First-principles data

BN, nanosheet by HSE06 → ionization potential (IP) 6.56 eV